DFT results

Compound & Case & Method & Remark & Result \\
\hline
a-In-Zn-O (cation ratio In:Zn = 5:1) & H atom (neighbours Zn at 1.75 Å (which has 4 O), In at 2.10 Å (4 O); nearest O at 2.29 and 2.43 Å) at interstitial H (charge 0; as H on metal; nearest metals Zn at 1.7 Å, In at 2.1 Å, In at 3.0 Å, In at 3.1 Å and In at 3.2 Å) & r2SCAN meta-GGA & a learned potential made the glass; the structure isn't a minimum in HSE06; this form is never the stable one in HSE06 & site-projected s spin magnetisation (PAW sphere) 0.164 electrons \\
low-density a-InGaZnO$_{4}$ model with ρ = 5.53 g·cm⁻³ & In atom (neighbours O at 2.09, 2.12, 2.22 and 2.32 Å; H at 2.13 Å; nearest metal Zn at 3.00 Å; 2.13 Å from the defect) with the most spin in its sphere at an O vacancy holding one H (charge 0; as H on metal; the missing O was bonded to 1 In and 2 Ga; nearest metals Ga at 1.7 Å, In at 2.3 Å, Ga at 2.5 Å, Ga at 3.5 Å and Zn at 3.6 Å) & LAK on r²SCAN geometries & a learned potential made the glass; it may ionize in a larger cell; this form is never the stable one in HSE06 & site-projected s spin magnetisation (PAW sphere) 0.115 electrons; p-electron spin moment of the atom within its PAW sphere 0.065 electrons; atomic d spin population ρ$_{d}$ within the PAW radius 0.004 electrons \\
a-In-Ga-O (cation ratio In:Ga = 1:1) & In atom (neighbours O at 2.04, 2.12, 2.16, 2.21 and 2.23 Å; nearest metal Ga at 2.97 Å; 4.86 Å from the defect) at an O vacancy (charge +1; the missing O was bonded to 2 In and 1 Ga; nearest metals Ga at 1.7 Å, In at 1.9 Å, In at 2.7 Å, Ga at 3.1 Å and Ga at 3.2 Å) & LAK on r²SCAN geometries & a learned potential made the glass; this form is never the stable one in HSE06 & site-projected s spin magnetisation (PAW sphere) 0.002 electrons; p-electron spin moment of the atom within its PAW sphere 0.002 electrons; atomic d spin population ρ$_{d}$ within the PAW radius 0.001 electrons \\
amorphous In-Ga-Zn oxide (In:Ga:Zn = 5:1:6) & Ga atom (neighbours O at 1.81, 1.84 and 1.85 Å; nearest metal In at 2.83 Å; 1.6 Å from the defect) at an O vacancy (charge +1; the missing O was bonded to 2 In and 1 Ga; nearest metals Ga at 1.6 Å, In at 2.0 Å, Zn at 3.2 Å, Zn at 3.3 Å and In at 3.3 Å) & r2SCAN meta-GGA & a learned potential made the glass; this form is never the stable one in HSE06 & site-projected s spin magnetisation (PAW sphere) 0.035 electrons; p-electron spin moment of the atom within its PAW sphere 0.077 electrons; atomic d spin population ρ$_{d}$ within the PAW radius 0.016 electrons \\
amorphous Ga$_{2}$O$_{3}$ (a-Ga$_{2}$O$_{3}$) & Ga atom (neighbours O at 1.81, 1.84, 1.86 and 1.95 Å; H at 1.94 Å; nearest metal Ga at 3.18 Å; 1.94 Å from the defect) at interstitial H (charge 0; as H on metal; nearest metals Ga at 1.8 Å, Ga at 1.9 Å, Ga at 2.4 Å, Ga at 2.9 Å and Ga at 3.0 Å) & LAK on r²SCAN geometries & a learned potential made the glass; the structure isn't a minimum in HSE06; this form is never the stable one in HSE06 & site-projected s spin magnetisation (PAW sphere) -0.003 electrons; p-electron spin moment of the atom within its PAW sphere -0.004 electrons; atomic d spin population ρ$_{d}$ within the PAW radius 0.005 electrons \\
amorphous indium gallium zinc oxide with an atomic ratio of In:Ga:Zn = 1:3:2 & Ga atom (neighbours O at 1.81, 1.85 and 1.87 Å; H at 1.84 Å; nearest metal Zn at 2.83 Å; 1.79 Å from the defect) at an O vacancy holding one H (charge 0; as H on metal; the missing O was bonded to 2 Ga and 1 Zn; nearest metals Ga at 1.8 Å, Ga at 1.9 Å, Zn at 2.6 Å, Ga at 3.5 Å and Zn at 3.6 Å) & HSE06 on r²SCAN geometries & a learned potential made the glass; this form is never the stable one in HSE06 & site-projected s spin magnetisation (PAW sphere) 0.047 electrons; p-electron spin moment of the atom within its PAW sphere 0.050 electrons; atomic d spin population ρ$_{d}$ within the PAW radius 0.011 electrons \\
amorphous indium gallium zinc oxide with an atomic ratio of In:Ga:Zn = 1:1:2 & O atom (neighbours Ga at 1.87 Å (which has 3 O), Zn at 1.95 Å (4 O), Zn at 2.07 Å (4 O), In at 2.31 Å (6 O); 3.16 Å from the defect) at an O vacancy (charge +1; the missing O was bonded to 1 Ga and 2 Zn; nearest metals Ga at 1.8 Å, Zn at 2.0 Å, Zn at 2.4 Å, Zn at 3.5 Å and Zn at 3.7 Å) & LAK on r²SCAN geometries & a learned potential made the glass; this form is never the stable one in HSE06 & site-projected s spin magnetisation (PAW sphere) 0.005 electrons; p-electron spin moment of the atom within its PAW sphere 0.053 electrons \\
a-Ga-Zn-O (cation ratio Ga:Zn = 1:1) & H atom (neighbours Ga at 1.57 Å (which has 3 O); nearest O at 2.78 and 2.79 Å) at an O vacancy holding one H (charge 0; as H on metal; the missing O was bonded to 1 Ga and 3 Zn; nearest metals Ga at 1.9 Å, Zn at 2.4 Å, Zn at 2.6 Å, Ga at 2.8 Å and Zn at 2.9 Å) & LAK on r²SCAN geometries & a learned potential made the glass; this form is never the stable one in HSE06 & site-projected s spin magnetisation (PAW sphere) 0.003 electrons \\